{"formula": "F-terminated m-HfO₂(1̄11) (18.3 F nm⁻²)", "case": "reaction Hf(NH2)3* + F* → Hf vacancy + HfF(NH2)3(g) at a top Hf atom (originally bonded to already come out onto the surface, 6.3 Å from its site, and has 6 F), 1.31 nm² supercell with the surface rebuilt", "xc": "HSE06-D3(BJ)//r²SCAN+rVV10", "remark": "not checked against measurements; the surface has many rebuilt forms, and lower ones may exist; the surface is metastable, as it has a lower form", "desorption energy of the etch product [eV]": 4.06}
{"formula": "orthorhombic Pca2₁ HfO₂ with Ce on 12.5% of cation sites, the dopants ordered in consecutive neighbouring cation planes perpendicular to the polar phase's b axis", "case": "variable-cell relaxation to zero stress, Hf₂₈Ce₄O₆₄ supercell", "xc": "PBEsol", "remark": "not checked against measurements", "Hill bulk modulus [GPa]": 215, "Hill shear modulus [GPa]": 102}
{"formula": "pseudomorphic GaP/Si(001)", "case": "Si atom (bonded to 2 P at 2.30 Å and 2 Si at 2.33 Å; at the interface) in a stack", "xc": "HSE06", "remark": "one small model of the interface", "intrinsic-atomic-orbital (IAO) charge of Si (ground state) [e]": 0.24}
{"formula": "single Ag adatom on a pseudomorphic monolayer Ag film on Mo(110)", "xc": "r²SCAN+rVV10", "remark": "the clean slab's structure differs between functionals; the added element's arrangement is assumed", "distance to the nearest Ag atom (at the easiest hop's saddle) [Å]": 2.66, "height above the clean surface's outermost atom (at the easiest hop's saddle) [Å]": 2.17, "Bader charge (at the easiest hop's saddle) [e]": 0.00, "magnitude of its Hirshfeld spin moment (at the easiest hop's saddle) [μB]": 0.00}